DFT results

triclinic C24H22N2O4 (space group P-1), at 1.5 GPa | HSE06+D3(BJ) (remark: without LO-TO splitting) | highest optical phonon frequency at Γ: 3291 1/cm
alpha-WCl6 | GLLB-SC (remark: doubtful) | electron effective mass: 1.63 m_e
InAl2C (space group P63/mmc) | r2SCAN | a-axis lattice constant: 3.125 Å | c: 13.94 Å | theoretical density: 5.093 g cm⁻³ | nearest-neighbor distance averaged over all atoms: 2.319 Å | minimum first-shell distance around Al: 2.076 Å | longest Al–X distance (X = first-shell neighbor): 2.076 Å
orthorhombic Fe2CoNi5 (space group Pmmm), +1.2% uniaxial strain along [001] | PBEsol | N(E) within ~0.2 eV of E_F: 0.673 states/eV per atom | spin polarization near the Fermi level: -54.91 % | highest spin moment of any atom: 2.764 μB | elastic strain energy: 0.826 meV atom⁻¹ | σ (uniaxial, tension positive): 2.090 GPa